Simulation summary

Compound  Space group  Case  Functional  Result
Sb3 Y5  #193  La atom occupying an Y lattice site (15-fold site), sublattice concentration 1/20  r2SCAN+rVV10  average DOS within approximately ±0.4 eV of the Fermi level 0.723 states/eV per atom
Cd3 S2 Te4 Zn3  #6  -  Stillinger-Weber (force field)  volume per atom 27.8 Å3/atom